formula & symmetry & system & theory & remark & result \\
\hline
YFeB & P4/nmm & - & vdW-DF-cx & doubtful: it includes the strain energy of another functional's geometry & enthalpy of formation -0.43 eV per atom \\
HfTiSe2Te2 & P3m1 & at 1.5 GPa & LDA & - & mean density of states in a window of roughly ±0.2 eV centred on EF 0.352 states/eV per atom \\
In2O & P-3m1 & - & r2SCAN & - & stiffness matrix element C44 -7.48 GPa \\
Sc5HfN6 & C2/m & - & PBEsol & - & enthalpy of formation -2.14 eV per atom \\
Cs2InH4F & P4/mmm & - & PBEsol & - & S-wave velocity of the polycrystalline material 1.627 km/s; elastic-constant Debye temperature TD 192.4 K \\
CaZnBiSb & I4/mmm & - & LDA & - & mean density of states in a window of roughly ±0.2 eV centred on EF 0.219 states/eV per atom \\
NbW2AlC2 & P6_3/mmc & keeping the ZrW2AlC2 lattice & PBEsol & doubtful: the average over energy may be far from the value at the Fermi level itself, and can even change the other way & mean density of states in a window of roughly ±0.4 eV centred on EF 0.530 states/eV per atom \\
Mg10SeSTe8 & C222 & - & r2SCAN & doubtful: it includes the strain energy of another functional's geometry & enthalpy of formation -1.14 eV per atom \\
Zn4Hg3Se3Te4 & R3m & - & Stillinger-Weber (force field) & without LO-TO splitting & highest phonon wavenumber at q = 0 (without LO–TO splitting) 312 cm⁻¹ \\
Cs2FeH4 & I4/mmm & - & PBEsol+SOC & - & max. atomic spin moment ms 2.022 μB; magnitude of the largest atomic orbital magnetic moment 0.187 μB \\
Cd4ZnGaN2 & P-6m2 & keeping the Co4ZnGaN2 lattice & vdW-DF-cx & - & mean density of states in a window of roughly ±0.2 eV centred on EF 0.401 states/eV per atom \\
Zr2AuAl3 & R-3m & - & PET-OMat-S (machine-learned potential) & without LO-TO splitting & highest phonon wavenumber at q = 0 (without LO–TO splitting) 449 cm⁻¹ \\